First-principles data

Ga$_{5}$N$_{4}$P (R3m), neutral gallium vacancy (site 2 of 5), vs. pure elements, 30 atoms/cell by PET-MAD-S 1.6 (machine-learned potential) -> formation energy 6.91 eV
La2W2O9 (P-1), P substituting for O (site 7 of 9), 1 in 18 by HSE -> theoretical widest gap near the Fermi level 2.149 eV, theoretical gap between filled and empty levels 2.149 eV, net spin moment of the cell 1 μB, largest spin moment on one atom 0.446 μB
MgSnCoF6 (P312), (11-20) surface, 10.6 Å film by HSE (remark: doubtful: two programs disagree under PBEsol) -> surface energy 0.33 J/m²
Y$_{2}$CN$_{2}$O$_{2}$ (P$\bar{3}$m1), (11$\bar{2}$0) slab, t$_{film}$ = 5.5 Å by optB86b-vdW -> electron affinity 2.10 eV